Formula & Case & Method & Remark & Result \\
\hline
loss of one H atom from adsorbed HCHO to the Ru(0001) surface, leaving HCO* and H*, at a PF$_3$ precoverage of 2.9 per nm² & cell cross-section 1.02 nm^2 & r²SCAN+rVV10//rev-vdW-DF2 & the same calculation in rev-vdW-DF2 missed its lab check on clean surfaces' barriers; any barrier to entering the layer is left out & energy of the transition state relative to the gas-phase reactant -1.50 eV \\
the reaction Rh(acac)(cod)* → Rh(cyclo[CH2CH2CHCHCH2CHCHCH])(acac)* + H* on Rh(111) precovered with 7.6 O per nm² & 1.57 nm² cell, acac: acetylacetonate, cod: 1,5-cyclooctadiene & RPBE//rev-vdW-DF2 & the layer has a lower arrangement that the search missed; the layer rearranges into a higher form than its reference, and a lower one may exist; the search may have missed a lower arrangement of the layer & energy of the transition state relative to the gas-phase reactant 3.65 eV; energy of the transition state less that on the clean surface, both relative to the gas 2.09 eV \\
reaction Mo((CH3)3CN)2Cl2* → Mo((CH3)3CN)Cl2* + (CH3)3CN* on Mo(110) precovered with 5.7 CH3 per nm² & cell cross-section 1.75 nm^2 & RPBE//rev-vdW-DF2 & the barrier may be too high, as the path starts above the reactants' lowest state & energy of the transition state relative to the gas-phase reactant 2.96 eV; energy of the transition state less that on the clean surface, both relative to the gas 4.52 eV \\
loss of one H atom from adsorbed Ir(CH$_2$CHCH$_2$)(CO)$_3$ to the Ir(111) surface, leaving Ir(CH$_2$CHCH)(CO)$_3$* and H*, at a CH$_2$CHCH$_2$ precoverage of 3.1 per nm² & cell cross-section 1.61 nm^2 & optB88-vdW//rev-vdW-DF2 & the same calculation in rev-vdW-DF2 missed its lab check on clean surfaces' barriers; the barrier may be far too high, as the path may not begin at the reactant's lowest pose & energy of the transition state relative to the gas-phase reactant -1.95 eV \\